Simulation summary

gallium orthovanadate (GaVO₄) (Cmmm), under an applied pressure of 15 GPa by PBE -> mean atomic volume 9.5 Å³ per atom
PbSnSTe (Pmm2) by r²SCAN -> longest Pb bond length in the first coordination shell 3.220 Å
TiCoAl₂ (P4/mmm) by RPBE (remark: doubtful: it includes the strain energy of another functional's geometry) -> formation energy -0.46 eV/atom
TaW₃Se₈ (Pmm2), +1.5% (010) biaxial strain by PBE+D3(BJ) (remark: doubtful) -> density of states within about 0.4 eV of the Fermi energy 0.253 states/eV per atom
In3Pb2 (C2/m) by MACE-MPA-0 (machine-learned potential) (remark: doubtful) -> isotropic shear modulus μ (Hill approximation) 5.84 GPa, isotropic Young's modulus in the Voigt–Reuss–Hill (VRH) scheme 16.61 GPa, Voigt-Reuss-Hill Poisson ratio ν_VRH 0.421, polycrystalline longitudinal elastic wave velocity vl 2.232 km s⁻¹, polycrystalline transverse sound velocity 0.823 km s⁻¹, Debye temperature ΘD from the average sound velocity 90.33 K
LaYPt₄Ge₄ (P4mm) by PET-MAD-S 1.6 (machine-learned potential) -> formation energy -0.98 eV/atom
InGaAlSb3 (Pmm2) by PBEsol -> mean atomic volume 30.8 Å³ per atom
VNb₂TaO₈ (P2/m) by PBE -> formation energy -2.55 eV/atom
Al₂NP (R3m) by PBE+D3 -> formation energy -0.77 eV/atom
SiC7 (P-43m) by GFN1-xTB (tight binding) (remark: without LO-TO splitting) -> highest Γ-point phonon frequency 1225 cm⁻¹
GaAl₂BAs₄ (Cm), uniaxial strain ∥ [100]: +2.4%, transverse dimensions constant by SevenNet-l3i5+D3(BJ) (machine-learned potential) -> strain energy per atom 4.188 meV/atom, longitudinal stress in uniaxial tension (+) or compression (−) 2.716 GPa
scandium orthotantalate (ScTaO₄) (Cmmm), -3% (100) biaxial strain by PBEsol -> mean atomic volume 11.3 Å³ per atom
LiPd₂Sb (Fm3̄m) by PET-OMat-S (machine-learned potential) -> isotropic shear modulus μ (Hill approximation) 26.61 GPa, isotropic Young's modulus in the Voigt–Reuss–Hill (VRH) scheme 73.36 GPa, elastic stiffness constant C11 113.0 GPa, elastic stiffness constant C12 94.17 GPa, elastic stiffness constant C44 51.55 GPa, Voigt-Reuss-Hill Poisson ratio ν_VRH 0.378
WTi₃O₈ (C2/m), -1% (001) biaxial strain by PBEsol (remark: doubtful: the run may have ended in a false, metastable or unconverged electronic or spin state) -> magnetization M 0.06 μ_B/atom
TiMoS4 (P-6m2) by r2SCAN+D3(BJ) -> mean atomic volume 18.4 Å³ per atom
TaW2MoC4 (Amm2) by r²SCAN -> mean atomic volume 10.7 Å³ per atom